DFT results

Compound  System  Method  Remark  ⁸⁷Sr A-tensor principal component with the smallest absolute value [MHz]  ⁸⁷Sr A-tensor principal component (second largest in magnitude) [MHz]  ⁸⁷Sr hyperfine principal component Azz (largest in magnitude) [MHz]
monoclinic hafnium dioxide  Sr at the Hf position neighboring Cu in an interstitial position (Sr_Hf–Cuᵢ), charge +2, spin 1/2, about C1 symmetry, nucleus: Sr with 7 O at 2.28 to 2.53 Å, part of the defect, 2.37 Å from the atom with the most spin  HSE06  the isotropic part lacks core polarization  -12.1  -12.1  -29.1